When the gas-phase DI process e⁻ + Ir(NH2)2 → 2e⁻ + Ir(NH2)⁺ + NH2 is calculated with CCSD(T)//ωB97X-D3(BJ) (remark: not checked against measurements), the thermochemical onset at 0 K is 11.85 eV.